{"formula": "Al2Ir2MnNiTi2", "sg": "No. 115", "xc": "HISS", "electronic DOS in a window of about ±0.4 eV centered on the Fermi energy [states/eV per atom]": 0.221}
{"formula": "Ba2O6OsRh", "sg": "No. 148", "xc": "MACE-MPA-0 (machine-learned potential)", "elastic modulus C11 [GPa]": 18.68, "elastic modulus C12 [GPa]": 242.0, "elastic modulus C13 [GPa]": 82.27, "elastic modulus C33 [GPa]": 175.2, "elastic modulus C44 [GPa]": 14.19, "ω_max(Γ) of the simulation cell [cm^-1]": 518.6}
{"formula": "O6Sr2TeZn", "sg": "No. 12", "case": "nitrogen on the oxygen site (5-fold site), 1 in every 24 substituted", "xc": "HSE06", "remark": "doubtful: it includes the strain energy of another functional's geometry", "ΔE_sub [eV]": 5.17}
{"formula": "Ge2Rh4Y", "sg": "No. 136", "xc": "PBEsol", "remark": "without LO-TO splitting", "maximum zone-center phonon frequency (no LO-TO splitting) [cm^-1]": 281}
{"formula": "double perovskite Ca2FeO6Re", "case": "(010)-oriented surface, 5.5 Å thick film", "xc": "PBEsol", "remark": "doubtful: differences from other cells or methods may come from unequal k-meshes, smearings or other settings", "largest on-site spin moment [μ_B]": 2.865}
{"formula": "A15 triniobium aluminide", "case": "nickel on the aluminum site, 1 in every 8 substituted", "xc": "OFR2", "remark": "doubtful: it includes the strain energy of another functional's geometry", "ΔE_sub [eV]": 0.54}
{"formula": "CaGa4O7", "sg": "No. 15", "case": "boron on the gallium site (site 2 of 2), 1 in every 16 substituted", "xc": "PBEsol", "ΔE_sub [eV]": -0.78}
{"formula": "MgNiSc", "sg": "No. 123", "case": "(110)-oriented surface, 9.0 Å thick film", "xc": "HSEsol", "remark": "doubtful: it includes the strain energy of another functional's geometry", "surface energy [J m-2]": 1.26}